## RbLiCu2Te2 (P-3m1)
PET-OMAD-S (machine-learned potential) results
mean atomic volume: 23.5 Å³ per atom

## rhombohedral MgAl$_{2}$As$_{2}$ (R$\bar{3}$m, no. 166)
PBE results
C$_{33}$: 115.0 GPa
C$_{44}$: 27.39 GPa

## Ta3WC4 (R-3m), at 5 GPa
PBEsol results
density of states within about 0.2 eV of the Fermi energy: 0.332 states/eV per atom

## monoclinic Na$_{3}$Li$_{3}$CdBr$_{8}$ (C2/m, no. 12), under biaxial strain of +1.5% in the (100) plane
r2SCAN+D4 results
computed energy gap: 3.99 eV

## tetragonal Tl$_{2}$Pb$_{2}$FeO$_{6}$ (I4/mmm, no. 139)
r2SCAN results
magnetization M: 0.33 μB/atom

## fluorite-type platinum dialuminide (Fm$\bar{3}$m, no. 225)
PET-OMAD-S (machine-learned potential) results
remark: without LO-TO splitting
top zone-centre optical mode: 295 cm⁻¹

## BaSrHf2O6 (Imm2), P = 10 GPa
r2SCAN results
remark: without LO-TO splitting
top zone-centre optical mode: 871 cm⁻¹

## hexagonal Ni$_{7}$AuIn$_{4}$ (P$\bar{6}$m2, no. 187), under an applied pressure of 4 GPa
PBE results
density of states within about 0.4 eV of the Fermi energy: 0.663 states/eV per atom

## WSSe (Cm), +1.6% biaxial strain in the (100) plane
LDA results
electron effective mass m*: 0.47 m0

## trigonal SrGeMoO$_{6}$ (P312, no. 149), under biaxial strain of -0.75% in the (11$\bar{2}$0) plane
PET-OMAD-S+D3(BJ) (machine-learned potential) results
total energy per atom referenced to zero strain: 0.699 meV per atom
mean in-plane stress σ$_{∥}$ (positive = tensile): -1.101 GPa

## delta-titanium nitride, +3% equibiaxial strain in (110), other strain components zero
PBEsol results
remark: without LO-TO splitting
top zone-centre optical mode: 488 cm⁻¹

## stannite copper manganese tin sulfide (I$\bar{4}$2m, no. 121), under biaxial strain of +3% in the (110) plane
PBEsol results
lattice strain Δd/d$_{0}$ of the (110) planes: -2.591 %